Calculated properties

| Crystal | Space group | Method | Conduction-band effective mass [m0] |
|---|---|---|---|
| Sr3CoNb2O9 | C2/m | r2SCAN+U | 0.97 |
| PtCOCl2 | P42/m | r2SCAN+rVV10 | 7.90 |
| TiV2O4 | Fd-3m | r2SCAN+U | 4.80 |
| Mg3FeO4 | P-1 | r2SCAN+U | 6.60 |
| NaLi2AuO2 | Pnnm | DFT-r2SCAN | 0.65 |
| PuZn3As3 | R-3 | DFT-r2SCAN | 13.00 |
| K3Ba2TcO6 | C2/m | DFT-r2SCAN | 12.00 |
| MgGa2SnN4 | I-42m | DFT-r2SCAN | 0.17 |
| RbAuBr4 | P21/c | r2SCAN+rVV10 | 3.60 |
| C10H6N8 | P2_1/c | r2SCAN+rVV10 | 3.70 |
| LaAcCr2O8 | I-4m2 | r2SCAN+U | 3.50 |
| NaIrCl4 | C2/m | r2SCAN+rVV10 | 1.50 |
| MnSb3(PO4)6 | P1 | r2SCAN+U | 24.00 |
| C13H12N2O2 | P-1 | r2SCAN+rVV10 | 17.00 |
| La6O8Se | R-3 | DFT-r2SCAN | 1.30 |
| ordered Na0.5Li0.5BNH5 | P-1 | r2SCAN+rVV10 | 1.50 |
| TmLuS2Br2 | Pmm2 | r2SCAN+rVV10 | 0.69 |
| AgIrF6 | C2/m | DFT-r2SCAN | 9.40 |
| NaLu(CO3)2 | C2/c | DFT-r2SCAN | 1.40 |
| ordered Na0.5Li0.5CaF3 | R3 | DFT-r2SCAN | 0.63 |
| CsSrMnCl6 | C2 | r2SCAN+U+rVV10 | 11.00 |
| Rb2Y2NpO6 | C2/m | DFT-r2SCAN | 10.00 |
| Sr3Cu3(PO4)4 | P21/c | DFT-r2SCAN | 22.00 |
| ScCoH3 | Cmcm | DFT-r2SCAN | 0.70 |